First-principles data

Q: What does v2-sregTM give for Ag2CdPbS2Se2 [Fmm2] (+2.4% [100]/[010] shear strain)?
A: The DOS within ~0.2 eV of EF is 0.110 states/eV per atom.

Task: estimate the N12 result for PtIn2 [I4/mcm] (remark: doubtful).
Answer: DOS within ~0.2 eV of EF 0.372 states/eV per atom